First-principles data

Crystal, Symmetry, Case, Theory, Result, measured
ZrTc, "Pm-3m, #221", -, r²SCAN, density 8.92 g/cm³; energy above the convex hull of competing phases -50 meV atom⁻¹; cohesive energy 6.37 eV atom⁻¹; density of states at the Fermi level 0.90 per eV per atom, -
zinc nitrate, "R-3, #148", -, r²SCAN+rVV10, density 3.28 g/cm³; energy above the convex hull of competing phases 13 meV atom⁻¹; cohesive energy 3.78 eV atom⁻¹, -
HoThSbO2, "P4/nmm, #129", -, r²SCAN, density 9.23 g/cm³, -
dihafnium silicide, "I4/mcm, #140", -, r²SCAN, density 11.51 g/cm³; energy above the convex hull of competing phases -75 meV atom⁻¹; cohesive energy 6.59 eV atom⁻¹; density of states at the Fermi level 0.38 per eV per atom, "density = 11.7 g/cm³ (tetragonal, calculated from lattice constants)"
calcium hexafluorotitanate, "R-3, #148", -, r²SCAN, density 2.57 g/cm³; cohesive energy 5.42 eV atom⁻¹, -
Bi(NH2)Se, "Immm, #71", -, optB86b-vdW, density 5.59 g/cm³; energy above the convex hull of competing phases 129 meV atom⁻¹, -
BaPoF6, "R-3, #148", -, r²SCAN, density 6.20 g/cm³; energy above the convex hull of competing phases 57 meV atom⁻¹; cohesive energy 4.24 eV atom⁻¹, -
LiBeSb, "P6_3mc, #186", -, r²SCAN, density 4.50 g/cm³; energy above the convex hull of competing phases 15 meV atom⁻¹; cohesive energy 2.97 eV atom⁻¹, -
YSe2, P4/nmm, -, optB86b-vdW, density 6.04 g/cm³; density of states at the Fermi level 0.15 per eV per atom, -
SrHfF6, "Cmme, #67", -, r²SCAN, density 5.79 g/cm³; energy above the convex hull of competing phases -10 meV atom⁻¹; cohesive energy 5.86 eV atom⁻¹, -
Ti4Mo2ZnGe, "P4/mmm, #123", -, r²SCAN, density 6.93 g/cm³; cohesive energy 4.79 eV atom⁻¹; density of states at the Fermi level 0.647 per eV per atom, -
ZrNi2P2, "I4/mmm, #139", -, r²SCAN, density 6.97 g/cm³; energy above the convex hull of competing phases 101 meV atom⁻¹; cohesive energy 5.26 eV atom⁻¹; density of states at the Fermi level 0.30 per eV per atom, -
Ca2Ir, "I4/mcm, #140", -, r²SCAN+rVV10, density 6.08 g/cm³; energy above the convex hull of competing phases 55 meV atom⁻¹; cohesive energy 4.29 eV atom⁻¹; density of states at the Fermi level 0.53 per eV per atom, -
Rh3Sn, "Pm-3m, #221", -, r²SCAN, density 11.75 g/cm³; energy above the convex hull of competing phases 44 meV atom⁻¹; cohesive energy 5.14 eV atom⁻¹; density of states at the Fermi level 0.89 per eV per atom, -
AlI4, P21, -, rev-vdW-DF2, density 4.12 g/cm³; energy above the convex hull of competing phases 42 meV atom⁻¹; density of states at the Fermi level 0.22 per eV per atom, -
Th3Pa2Sb4, "P6_3/mcm, #193", -, r²SCAN+rVV10, density 10.94 g/cm³; energy above the convex hull of competing phases 57 meV atom⁻¹; cohesive energy 5.72 eV atom⁻¹; density of states at the Fermi level 0.80 per eV per atom, -
Hg3I2Br, I4/mmm, -, r²SCAN+rVV10, density 7.72 g/cm³; energy above the convex hull of competing phases 5 meV atom⁻¹; cohesive energy 1.46 eV atom⁻¹, -
Pd2As, "C2/c, #15", -, PBEsol, density 10.20 g/cm³; density of states at the Fermi level 0.40 per eV per atom, "Pd2As (palladoarsenide, P2/m): density = 10.42 g/cm³ (calculated from X-ray cell)"
LiRuCuSi, "F-43m, #216", -, r²SCAN, density 7.16 g/cm³; energy above the convex hull of competing phases 78 meV atom⁻¹; cohesive energy 4.43 eV atom⁻¹; density of states at the Fermi level 0.36 per eV per atom, -
RuTeSe, P213, -, r²SCAN, density 8.52 g/cm³; energy above the convex hull of competing phases 16 meV atom⁻¹; cohesive energy 4.14 eV atom⁻¹, -
CaCu2P2, C2/m, no spin, r²SCAN, density 4.89 g/cm³; density of states at the Fermi level 0.153 per eV per atom, -
potassium calcium bromide, "Cmcm, #63", -, r²SCAN+rVV10, density 3.37 g/cm³; energy above the convex hull of competing phases -20 meV atom⁻¹; cohesive energy 3.72 eV atom⁻¹, -
zinc-blende ZnTe, -, -, r²SCAN, density 5.61 g/cm³; energy above the convex hull of competing phases -402 meV atom⁻¹; cohesive energy 2.44 eV atom⁻¹, "density = 5.72 g/cm³ (cubic, 298 K), cohesive energy = 2.4 eV per atom"
Ce3Pt3Sb4, "I-43d, #220", -, r²SCAN, density 10.43 g/cm³; energy above the convex hull of competing phases -10 meV atom⁻¹; cohesive energy 5.09 eV atom⁻¹, -
stannite Cu2ZnSiTe4, I-42m, -, r²SCAN, density 5.71 g/cm³; energy above the convex hull of competing phases 8 meV atom⁻¹; cohesive energy 3.11 eV atom⁻¹, "density = 5.77 g/cm³ (stannite, 300 K, X-ray)"
CsCaCoH6, "F-43m, #216", -, r²SCAN, density 3.29 g/cm³; energy above the convex hull of competing phases 137 meV atom⁻¹; cohesive energy 2.67 eV atom⁻¹, -
Bi2ZrO4Cl2, "P4/mmm, #123", -, r²SCAN+rVV10, density 6.61 g/cm³; energy above the convex hull of competing phases 77 meV atom⁻¹; cohesive energy 4.98 eV atom⁻¹, -
Cs2PbI2Cl2, "I4/mmm, #139", -, r²SCAN+rVV10, density 4.41 g/cm³; energy above the convex hull of competing phases -7 meV atom⁻¹; cohesive energy 3.14 eV atom⁻¹, -
LiRh2In, "Fm-3m, #225", -, r²SCAN, density 9.22 g/cm³; cohesive energy 4.06 eV atom⁻¹; density of states at the Fermi level 0.506 per eV per atom, -
CdI2, P42/nmc, -, optB86b-vdW, density 4.99 g/cm³; energy above the convex hull of competing phases 21 meV atom⁻¹, "CdI2 (α (C6), P-3m1): density = 5.67 g/cm³"
CaNiAsH, "P3m1, #156", -, r²SCAN, density 4.88 g/cm³; energy above the convex hull of competing phases 1 meV atom⁻¹; cohesive energy 3.72 eV atom⁻¹; density of states at the Fermi level 0.39 per eV per atom, -
Zr3I2Br4, Cm, -, vdW-DF-cx, density 5.88 g/cm³, -